amorphous InGaZnO4 (cooled at 3 K/ps), O atom (bonded to 1 Ga and 2 Zn; 3.74 Å from the defect) at interstitial H (charge +1; as a hydroxyl; nearest metals Ga at 2.5 Å, Zn at 2.7 Å, Zn at 2.7 Å, In at 2.8 Å and Zn at 2.8 Å) / LAK on r²SCAN geometries (remark: such values missed their lab check; a learned potential made the glass) / quadrupole coupling C_Q of ¹⁷O 3.40 MHz
amorphous InGaZnO_x (In/Ga/Zn molar ratio 2/1/1), O atom (neighbours In at 2.09 Å (which has 5 O), In at 2.11 Å (5 O), In at 2.19 Å (6 O); H at 2.28 Å; 2.28 Å from the defect) at an O vacancy holding two H (charge 0; as two H on metals; the missing O was bonded to 1 In, 1 Ga and 1 Zn; nearest metals Zn at 1.5 Å, Ga at 2.0 Å, In at 2.2 Å, Ga at 2.8 Å and Zn at 3.7 Å) / DFT (r2SCAN) (remark: such values missed their lab check; a learned potential made the glass; the sign means little, as η is near 1) / quadrupole coupling C_Q of ¹⁷O 2.74 MHz / field-gradient asymmetry η 0.93
non-crystalline In2O3, O atom (bonded to 4 In at 2.08 to 2.25 Å), quenched sample no. 1, free of defects / r²SCAN with semicore states (remark: such values missed their lab check; a learned potential made the glass; the sign means little, as η is near 1) / quadrupole coupling C_Q of ¹⁷O 1.27 MHz
amorphous Ga-Zn-O with Ga:Zn = 5:1, O atom (bonded to 3 Ga; 3.17 Å from the defect) at an O vacancy (charge 0; the missing O was bonded to 3 Ga; nearest metals Ga at 1.5 Å, Ga at 1.6 Å, Ga at 2.2 Å, Ga at 3.4 Å and Ga at 3.7 Å) / LAK on r²SCAN geometries (remark: such values missed their lab check; a learned potential made the glass) / quadrupole coupling C_Q of ¹⁷O 5.42 MHz
amorphous Ga-Zn-O with Ga:Zn = 1:2, O atom (bonded to 2 Ga and 1 Zn; 2.74 Å from the defect) at interstitial H (charge -1; as H on metal; nearest metals Zn at 1.6 Å, Zn at 1.8 Å, Zn at 2.8 Å, Zn at 3.2 Å and Ga at 3.3 Å) / HSE06 on r²SCAN geometries (remark: such values missed their lab check; a learned potential made the glass; usually not the lowest form at this charge; includes a lasting rearrangement of the glass) / quadrupole coupling C_Q of ¹⁷O 5.13 MHz
amorphous In-Ga oxide (In:Ga = 1:5), O atom (of a hydroxyl; neighbours Ga at 1.88 Å (which has 5 O), Ga at 1.95 Å (6 O); H at 1.004 Å; 1.0 Å from the defect) at interstitial H (charge -1; as a hydroxyl; nearest metals Ga at 2.3 Å, Ga at 2.4 Å, In at 2.6 Å, Ga at 2.8 Å and Ga at 3.0 Å) / DFT (r2SCAN) (remark: such values missed their lab check; a learned potential made the glass; metals trap two of the electrons, and in HSE06 such forms are almost never as stable as charge +1) / quadrupole coupling C_Q of ¹⁷O 5.49 MHz / field-gradient asymmetry η 0.54
amorphous In-Ga-Zn oxide (In:Ga:Zn = 3:1:1), O atom (bonded to 3 In; 3.27 Å from the defect) at an O vacancy holding one H (charge +1; as H on metal; the missing O was bonded to 2 In and 2 Zn; nearest metals Zn at 2.0 Å, In at 2.1 Å, In at 2.4 Å, Zn at 2.6 Å and Zn at 3.1 Å) / DFT (r2SCAN) (remark: such values missed their lab check; a learned potential made the glass) / quadrupole coupling C_Q of ¹⁷O 6.19 MHz / field-gradient asymmetry η 0.26
amorphous In-Ga-O with In:Ga = 3:1, O atom (bonded to 4 In; 2.94 Å from the defect) at an O vacancy (charge 0; the missing O was bonded to 2 In and 2 Ga; nearest metals Ga at 1.8 Å, In at 1.9 Å, Ga at 2.2 Å, In at 2.7 Å and Ga at 3.3 Å) / LAK on r²SCAN geometries (remark: such values missed their lab check; a learned potential made the glass; it may ionize in a larger cell) / quadrupole coupling C_Q of ¹⁷O 1.48 MHz
amorphous InGaZnO_x (In/Ga/Zn molar ratio 1/3/2), O atom (bonded to 1 In and 3 Zn; 2.62 Å from the defect) at an O vacancy holding two H (charge +2; as one H on metal and a hydroxyl; the missing O was bonded to 1 Ga and 3 Zn; nearest metals Ga at 1.7 Å, Zn at 2.1 Å, Zn at 2.2 Å, Zn at 2.7 Å and Ga at 3.0 Å) / DFT (r2SCAN) (remark: such values missed their lab check; a learned potential made the glass; includes a lasting rearrangement of the glass) / quadrupole coupling C_Q of ¹⁷O -2.34 MHz / field-gradient asymmetry η 0.89
amorphous In-Ga oxide (In:Ga = 1:1), O atom (bonded to 3 Ga; 2.81 Å from the defect) at interstitial H (charge -1; as H on metal; nearest metals Ga at 1.6 Å, Ga at 2.0 Å, Ga at 2.8 Å, In at 3.2 Å and In at 3.2 Å) / LAK on r²SCAN geometries (remark: such values missed their lab check; a learned potential made the glass; usually not the lowest form at this charge) / quadrupole coupling C_Q of ¹⁷O 5.37 MHz
amorphous In-Ga-Zn oxide (In:Ga:Zn = 3:1:2), O atom (bonded to 1 In, 1 Ga and 1 Zn; 3.41 Å from the defect) at interstitial H (charge -1; as a hydroxyl; nearest metals In at 2.7 Å, In at 2.8 Å, In at 2.8 Å, Ga at 2.9 Å and Zn at 3.3 Å) / HSE06 on r²SCAN geometries (remark: such values missed their lab check; a learned potential made the glass; it may ionize in a larger cell; metals trap two of the electrons, and in HSE06 such forms are almost never as stable as charge +1) / quadrupole coupling C_Q of ¹⁷O 6.57 MHz
amorphous InGaZnO_x (In/Ga/Zn molar ratio 5/1/3), O atom (bonded to 1 Ga and 2 Zn at 1.84 to 1.98 Å), quenched sample no. 4, free of defects / DFT (r2SCAN) (remark: such values missed their lab check; a learned potential made the glass) / quadrupole coupling C_Q of ¹⁷O 4.53 MHz / field-gradient asymmetry η 0.85
amorphous InGaZnO_x (In/Ga/Zn molar ratio 2/3/1), O atom (bonded to 3 In and 1 Zn; 2.80 Å from the defect) at interstitial H (charge +1; as a hydroxyl; nearest metals Ga at 2.4 Å, In at 2.4 Å, Zn at 2.5 Å, Ga at 2.6 Å and Ga at 2.9 Å) / LAK on r²SCAN geometries (remark: such values missed their lab check; a learned potential made the glass) / quadrupole coupling C_Q of ¹⁷O 1.98 MHz
amorphous In-Zn-O with In:Zn = 5:1, O atom (bonded to 5 In; 3.91 Å from the defect) at an O vacancy (charge +2; the missing O was bonded to 3 In; nearest metals In at 2.0 Å, In at 2.3 Å, In at 2.7 Å, In at 3.2 Å and In at 3.3 Å) / DFT (r2SCAN) (remark: such values missed their lab check; a learned potential made the glass) / quadrupole coupling C_Q of ¹⁷O 2.63 MHz / field-gradient asymmetry η 0.17
amorphous InGaZnO_x (In/Ga/Zn molar ratio 2/1/2), O atom (neighbours Zn at 1.91 Å (which has 4 O), Zn at 1.99 Å (3 O), In at 2.10 Å (6 O), Zn at 2.13 Å (5 O); 2.97 Å from the defect) at interstitial H (charge -1; as H on metal; nearest metals Zn at 1.6 Å, Zn at 1.7 Å, Ga at 2.8 Å, Zn at 3.3 Å and Ga at 3.3 Å) / HSE06 on r²SCAN geometries (remark: such values missed their lab check; a learned potential made the glass; usually not the lowest form at this charge) / quadrupole coupling C_Q of ¹⁷O -2.59 MHz / field-gradient asymmetry η 0.57
amorphous In-Ga-Zn oxide (In:Ga:Zn = 5:1:6), O atom (bonded to 2 In and 2 Zn at 2.07 to 2.24 Å), defect-free, quenched sample 4 / HSE06 on r²SCAN geometries (remark: such values missed their lab check; a learned potential made the glass) / quadrupole coupling C_Q of ¹⁷O -4.00 MHz